Simulation summary

We ran r²SCAN on Ag4 In1 Sc2 (space group R-3m, rhombohedral) and found that its electric field gradient Vzz at Sc is 0.31 ×10²¹ V/m², its quadrupole asymmetry parameter for scandium is 0.00, its Sc NQCC (absolute value) is 1.64 MHz, its highest ν_NQR(Sc) is 0.351 MHz, its electric field gradient Vzz at In is 9.75 ×10²¹ V/m² and its quadrupole asymmetry parameter for indium is 0.00.

When Sc2SiSe (space group R-3m) is calculated with r²SCAN, the electric field gradient Vzz at Sc is 0.16 ×10²¹ V/m², the quadrupole asymmetry parameter for scandium is 0.00, the Sc NQCC (absolute value) is 0.855 MHz, the highest ν_NQR(Sc) is 0.183 MHz, the electric field gradient Vzz at Si is -0.87 ×10²¹ V/m² and the quadrupole asymmetry parameter for silicon is 0.00.

We ran r²SCAN on Ag1 La2 Ru1 Zn1 (space group P2₁/m, monoclinic) and found that its electric field gradient Vzz at Zn is -5.86 ×10²¹ V/m², its quadrupole asymmetry parameter for zinc is 0.11, its Zn NQCC (absolute value) is 17.3 MHz and its highest ν_NQR(Zn) is 5.17 MHz.

We ran r2SCAN+U on RbCrAs2O7 (space group P-1) and found that its electric field gradient Vzz at Cr is 1.34 ×10²¹ V/m², its quadrupole asymmetry parameter for chromium is 0.24, its Cr NQCC (absolute value) is 4.85 MHz and its highest ν_NQR(Cr) is 2.45 MHz.

We ran r²SCAN on Pd1 Rh3 Si2 (space group Pmc2₁, orthorhombic) and found that its electric field gradient Vzz at Pd is -0.97 ×10²¹ V/m², its quadrupole asymmetry parameter for palladium is 0.13, its Pd NQCC (absolute value) is 15.5 MHz and its highest ν_NQR(Pd) is 4.62 MHz.

When Co3 Pd1 Zr8 (space group C222, orthorhombic) is calculated with r²SCAN, the electric field gradient Vzz at Pd is -7.63 ×10²¹ V/m², the quadrupole asymmetry parameter for palladium is 0.59, the Pd NQCC (absolute value) is 122 MHz and the highest ν_NQR(Pd) is 34.5 MHz.

When CoMoO3(SeO3)·H2O (space group P-1) is calculated with r2SCAN+U, the electric field gradient Vzz at Mo is 8.63 ×10²¹ V/m², the quadrupole asymmetry parameter for molybdenum is 0.63, the Mo NQCC (absolute value) is 4.59 MHz, the highest ν_NQR(Mo) is 1.29 MHz, the electric field gradient Vzz at Se is -37.5 ×10²¹ V/m² and the quadrupole asymmetry parameter for selenium is 0.48.

When C₁₀H₈O₆Zn (space group C2/c, monoclinic) is calculated with r2SCAN+rVV10, the electric field gradient Vzz at Zn is 4.01 ×10²¹ V/m², the quadrupole asymmetry parameter for zinc is 0.64, the Zn NQCC (absolute value) is 11.8 MHz and the highest ν_NQR(Zn) is 3.32 MHz.

We ran r²SCAN on Ir1 Li8 O6 (space group R-3, rhombohedral) and found that its electric field gradient Vzz at O is 8.90 ×10²¹ V/m², its quadrupole asymmetry parameter for oxygen is 0.27, its O NQCC (absolute value) is 5.51 MHz and its highest ν_NQR(O) is 1.63 MHz.

We ran r²SCAN on C1 Hf1 Se1 Ti1 (space group R3m, rhombohedral) and found that its electric field gradient Vzz at Hf is 10.1 ×10²¹ V/m², its quadrupole asymmetry parameter for hafnium is 0.00, its Hf NQCC (absolute value) is 821 MHz, its highest ν_NQR(Hf) is 176 MHz, its electric field gradient Vzz at Ti is 0.96 ×10²¹ V/m² and its quadrupole asymmetry parameter for titanium is 0.00.

When Mg3 O14 P2 Pb3 Te1 (space group P321, trigonal) is calculated with r²SCAN, the electric field gradient Vzz at P is -1.40 ×10²¹ V/m², the quadrupole asymmetry parameter for phosphorus is 0.00, the electric field gradient Vzz at Te is -0.28 ×10²¹ V/m² and the quadrupole asymmetry parameter for tellurium is 0.00.

We ran r²SCAN on Ga2 La1 Mg1 Pd2 (space group P-3m1, trigonal) and found that its electric field gradient Vzz at La is 0.52 ×10²¹ V/m², its quadrupole asymmetry parameter for lanthanum is 0.00, its La NQCC (absolute value) is 2.58 MHz, its highest ν_NQR(La) is 0.553 MHz, its electric field gradient Vzz at Mg is 1.81 ×10²¹ V/m² and its quadrupole asymmetry parameter for magnesium is 0.00.

We ran r²SCAN on LaNiAl6 (space group P4/mmm) and found that its electric field gradient Vzz at La is 7.97 ×10²¹ V/m², its quadrupole asymmetry parameter for lanthanum is 0.00, its La NQCC (absolute value) is 39.7 MHz, its highest ν_NQR(La) is 8.51 MHz, its electric field gradient Vzz at Ni is 0.25 ×10²¹ V/m² and its quadrupole asymmetry parameter for nickel is 0.00.

We ran r²SCAN on Ag6 Ba12 Pt1 (space group R-3, rhombohedral) and found that its electric field gradient Vzz at Ag is -5.04 ×10²¹ V/m² and its quadrupole asymmetry parameter for silver is 0.88.

We ran r2SCAN+rVV10 on Cl8 Ga3 Tl1 (space group C2/m, monoclinic) and found that its electric field gradient Vzz at Tl is -10.4 ×10²¹ V/m² and its quadrupole asymmetry parameter for thallium is 0.65.

When Fe2 O24 P6 Sn1 Ti3 (space group P1, triclinic) is calculated with r2SCAN+U, the electric field gradient Vzz at Sn is 1.71 ×10²¹ V/m² and the quadrupole asymmetry parameter for tin is 0.54.

When In2Sn2Bi3 (space group Cmmm) is calculated with r2SCAN+rVV10, the electric field gradient Vzz at In is 2.44 ×10²¹ V/m², the quadrupole asymmetry parameter for indium is 0.31, the In NQCC (absolute value) is 45.5 MHz, the highest ν_NQR(In) is 7.52 MHz, the electric field gradient Vzz at Sn is -3.45 ×10²¹ V/m² and the quadrupole asymmetry parameter for tin is 0.29.

When B2 Mn1 O6 Sr2 (space group R-3m, rhombohedral) is calculated with r2SCAN+U, the electric field gradient Vzz at Sr is 8.91 ×10²¹ V/m², the quadrupole asymmetry parameter for strontium is 0.00, the Sr NQCC (absolute value) is 65.7 MHz, the highest ν_NQR(Sr) is 11.0 MHz, the electric field gradient Vzz at Mn is -1.80 ×10²¹ V/m² and the quadrupole asymmetry parameter for manganese is 0.01.

We ran r²SCAN on Al3 Ca2 Pt4 Zn1 (space group P-4m2, tetragonal) and found that its electric field gradient Vzz at Ca is 1.72 ×10²¹ V/m², its quadrupole asymmetry parameter for calcium is 0.32, its Ca NQCC (absolute value) is 1.70 MHz, its highest ν_NQR(Ca) is 0.360 MHz, its electric field gradient Vzz at Zn is 1.01 ×10²¹ V/m² and its quadrupole asymmetry parameter for zinc is 0.00.

We ran r²SCAN on Ag2 B2 S1 Se3 (space group C2, monoclinic) and found that its electric field gradient Vzz at Ag is 9.87 ×10²¹ V/m², its quadrupole asymmetry parameter for silver is 0.03, its electric field gradient Vzz at B is -0.23 ×10²¹ V/m², its quadrupole asymmetry parameter for boron is 0.72, its B NQCC (absolute value) is 0.229 MHz and its highest ν_NQR(B) is 0.124 MHz.

We ran r²SCAN on F6 Ir1 Sr1 (space group R-3, rhombohedral) and found that its electric field gradient Vzz at Sr is -0.83 ×10²¹ V/m², its quadrupole asymmetry parameter for strontium is 0.00, its Sr NQCC (absolute value) is 6.12 MHz, its highest ν_NQR(Sr) is 1.02 MHz, its electric field gradient Vzz at F is 16.5 ×10²¹ V/m² and its quadrupole asymmetry parameter for fluorine is 0.20.

We ran r2SCAN+rVV10 on Br2 I1 La1 N1 Pu1 (space group C2/m, monoclinic) and found that its electric field gradient Vzz at La is -7.85 ×10²¹ V/m², its quadrupole asymmetry parameter for lanthanum is 0.79, its La NQCC (absolute value) is 39.1 MHz, its highest ν_NQR(La) is 7.82 MHz, its electric field gradient Vzz at N is 2.06 ×10²¹ V/m² and its quadrupole asymmetry parameter for nitrogen is 0.86.

We ran r²SCAN on F5 Ge2 O1 (space group C2/m, monoclinic) and found that its electric field gradient Vzz at O is -13.5 ×10²¹ V/m², its quadrupole asymmetry parameter for oxygen is 0.19, its O NQCC (absolute value) is 8.34 MHz and its highest ν_NQR(O) is 2.49 MHz.

We ran r2SCAN+rVV10 on Gd2AlSiI2 (space group P3m1) and found that its electric field gradient Vzz at Al is -1.42 ×10²¹ V/m², its quadrupole asymmetry parameter for aluminum is 0.04, its Al NQCC (absolute value) is 5.04 MHz, its highest ν_NQR(Al) is 1.51 MHz, its electric field gradient Vzz at Si is -0.78 ×10²¹ V/m² and its quadrupole asymmetry parameter for silicon is 0.03.